First-principles data

According to PET-OMat-S (machine-learned potential), trigonal CoNiCu₂ in P3m1, No. 156 has a lowest zone-center optical phonon frequency (negative if imaginary) of 44.45 cm^-1.
At the MACE-MPA-0 (machine-learned potential) level, cubic BaSrTiSnO₆ in F4̄3m, No. 216 shows a lowest zone-center optical phonon frequency (negative if imaginary) of -65.75 cm^-1.
At the DFT (r2SCAN) level, rhombohedral InAl₃Sb₄ in R3m, No. 160 shows a lowest zone-center optical phonon frequency (negative if imaginary) of 35.04 cm^-1.
According to SevenNet-l3i5 (machine-learned potential), trigonal Ta₃Mo₃C₄Si₂ in P3̄m1, No. 164 has a lowest zone-center optical phonon frequency (negative if imaginary) of 16.62 cm^-1.
At the MACE-MPA-0 (machine-learned potential) level, tetragonal NaScMn₂O₆ in I4̄2m, No. 121 (remark: not the ground state) shows a lowest zone-center optical phonon frequency (negative if imaginary) of -258.9 cm^-1.
At the DFT (r2SCAN) level, tetragonal ZrSiS in P4/nmm, No. 129 ((001) biaxial strain, ε = +1%) shows a lowest zone-center optical phonon frequency (negative if imaginary) of 130.1 cm^-1.
According to PET-OMat-S (machine-learned potential), Heusler TaRu₂Al in Fm3̄m, No. 225 (pressure: 10 GPa) has a lowest zone-center optical phonon frequency (negative if imaginary) of 184.6 cm^-1.
At the PBE+D3(BJ) level, cubic InTe in Fm3̄m, No. 225 (uniaxial [001] strain of -3%, laterally clamped) shows a lowest zone-center optical phonon frequency (negative if imaginary) of 83.39 cm^-1.
At the PET-OMAD-S (machine-learned potential) level, TaNb3C4 in P-6m2 shows a lowest zone-center optical phonon frequency (negative if imaginary) of 124.9 cm^-1.
At the PET-OMat-S (machine-learned potential) level, trigonal TiW₃CN₃ in P3m1, No. 156 shows a lowest zone-center optical phonon frequency (negative if imaginary) of 76.52 cm^-1.
According to PBE+D3(BJ), hexagonal WS₂ in P6₃/mmc, No. 194 ((0001) biaxial strain, ε = +1%) has a lowest zone-center optical phonon frequency (negative if imaginary) of 29.58 cm^-1 and a direction-averaged optical dielectric constant of 11.72. When unstrained WS2 (3R, R3m) is measured, the electronic permittivity is 6.8 (along c, from reflectance at 0.83 um, at liquid-nitrogen temperature).
According to PET-OMat-S (machine-learned potential), trigonal AsGaAlP₃ in P3m1, No. 156 has a lowest zone-center optical phonon frequency (negative if imaginary) of 55.70 cm^-1.
At the DFT (PBEsol) level, low quartz (SiO₂) (uniaxial [0001] strain of +2.4%, laterally clamped) shows a lowest zone-center optical phonon frequency (negative if imaginary) of 111.7 cm^-1 and a direction-averaged optical dielectric constant of 2.450. As measured, unstrained SiO2 (α-quartz, P3121) has an electronic permittivity of 2.4.
At the DFT (PBEsol) level, orthorhombic TiSi in Cmmm, No. 65 ((001) biaxial strain, ε = +2.25%) shows a lowest zone-center optical phonon frequency (negative if imaginary) of 142.6 cm^-1.
At the DFT (PBEsol) level, rutile-type ZrO₂ in P4₂/mnm, No. 136 shows a lowest zone-center optical phonon frequency (negative if imaginary) of 114.6 cm^-1, a direction-averaged optical dielectric constant of 5.150, a directionally averaged long-wavelength refractive index of 2.269 and a refractive index difference ne − no of 0.140. In the lab, ZrO2 (baddeleyite, P21/c) shows a size of the birefringence of 0.07 (greatest minus least index). In the lab, ZrO2 (phase not stated) shows an electronic permittivity of 4.8 (refractive index squared) and a refractive index of 2.1 (at 633 nm).
According to PBE+D3(BJ), monoclinic HfZrSe₄ in C2/m, No. 12 (+4.5% [010]/[001] shear strain) has a lowest zone-center optical phonon frequency (negative if imaginary) of 40.00 cm^-1.